## m-HfO₂ (1̄11) slab in vacuum (P21/c, 5 cation layers), HF coverage of 4 per 44 Å² on each side
r2SCAN+rVV10 results
remark: not checked against measurements; sensitive to the arrangement of H; the k-mesh can miss a band edge
mean ionization potential (IP) of the top and bottom surfaces: 6.73 eV
E_ea averaged over the two sides: 2.03 eV
calculated E_gap (counting any surface states): 4.70 eV

## m-Hf₀.₅Zr₀.₅O₂ (1̄01) slab in vacuum (P21/c, 8 cation layers), Hf planes alternating with Zr planes, no capping or adsorbates
HSE06 on r2SCAN+rVV10 geometries results
remark: not checked against measurements; the k-mesh can miss a band edge
mean ionization potential (IP) of the top and bottom surfaces: 7.43 eV
E_ea averaged over the two sides: 1.72 eV
calculated E_gap (counting any surface states): 5.71 eV

## free-standing (111) slab of nonpolar orthorhombic (Pbcn) ZrO₂ with 5 cation layers, Miller indices referred to a 5.0 × 5.6 × 5.2 Å cell, 4 H₂O adsorbed per 48 Å² surface cell on each side
one-shot HSE06 on r2SCAN+rVV10 orbitals and geometries results
remark: not checked against measurements; the Pbcn crystal isn't quite a minimum; some molecules are loosely bound and turn easily; sensitive to the arrangement of H; the k-mesh can miss a band edge
mean ionization potential (IP) of the top and bottom surfaces: 7.93 eV
E_ea averaged over the two sides: 1.70 eV
calculated E_gap (counting any surface states): 6.23 eV